formula; case; method; remark; result
reaction H2* + I* → HI* + H* on Al/Cu-terminated θ-CuAl2(101); -; RPBE//rev-vdW-DF2; not checked against measurements; reaction energy with each species adsorbed separately 1.26 eV
Ga-Zn-O in the amorphous phase (Ga:Zn at. ratio 1:5); "Zn atom (neighbours O at 1.98, 1.99, 2.03 and 2.04 Å; nearest metal Zn at 2.84 Å; 3.05 Å from the defect) at an O vacancy with one H 3.4 Å away (charge 0; as H on metal; the missing O was bonded to 1 Ga and 3 Zn; the metals nearest to the vacant site are Ga at 1.6 Å, Zn at 1.9 Å, Zn at 2.4 Å, Zn at 2.5 Å and Zn at 3.3 Å)"; LAK on r²SCAN geometries; "not checked against measurements; a learned potential made the glass; the structure isn't a minimum in HSE06; the isotropic part lacks core polarization; this form is never the stable one in HSE06"; "Fermi contact term a_iso for ⁶⁷Zn 7.2 MHz; smallest-magnitude principal value of the ⁶⁷Zn hyperfine tensor 6.5 MHz; intermediate-magnitude principal component of the zinc-67 hyperfine interaction 6.7 MHz; largest-magnitude ⁶⁷Zn A-tensor principal component 8.4 MHz"